[a model fitted to full electron-phonon transport (PBEsol, on bands fitted to HSE06's)] In2GaN3 (space group Cmc21), carriers: electrons: highest direction-averaged electron power factor (PF), modelled by a fit to full matrix elements = 18 μW/(cm K²)
[r2SCAN meta-GGA] AcCaGe₂Ru₂ (space group #51), spin-restricted: ΔEf = -0.61 eV per atom